{"formula": "CaF2-type NiSi2", "xc": "rev-vdW-DF2", "formation enthalpy [eV/atom]": -0.32, "measured": "formation enthalpy -20.85 kcal/mol (298 K)"}
{"formula": "single Mo atom on free-standing graphene with a six-atom vacancy (one ring removed) whose 6 edge atoms are each terminated by one F", "xc": "rev-vdW-DF2 on r²SCAN+rVV10 geometries", "remark": "the same calculation in r2SCAN+rVV10 missed its lab check; a lower state that displaces an atom of the sheet isn't counted", "maximum binding energy over all sites, relative to the free atom (positive = bound) [eV]": 0.96, "energy at the global minimum site vs. adatom on the pristine sheet [eV]": -0.60}
{"formula": "polar orthorhombic (Pca21) Hf0.5Zr0.5O2 with La on 12.5% of the cation sites and F on 6.25% of the anion sites", "case": "stress-free, one quasi-random Hf14Zr14La4O60F4 cell, uniform polarization reversal with oxygen crossing the cation planes, through Pbcm", "xc": "r²SCAN+rVV10", "remark": "not checked against measurements", "transition-state energy for polarization switching, relative to the initial polar state [meV per formula unit]": 147.3, "ΔE between final and initial polarization states, E_final − E_initial, with dopants kept on their original sites [meV per formula unit]": 19.0, "spontaneous polarization Ps (half the switched charge along c) [μC cm⁻²]": 67.3}
{"formula": "amorphous HfO2 with 6.7×10¹⁴ OH/cm²", "case": "reaction toluidine → toluidine* (which only swaps a proton with the surface; toluidine = p-toluidine), surface cell area 1.19 nm²", "xc": "optB88-vdW//r²SCAN+rVV10", "remark": "not checked against measurements; one patch of a glass that a learned potential made; other bonds change too; the step only swaps a proton, and leaves the molecule whole", "ΔE, separated reactants → adsorbed products [eV]": -1.58}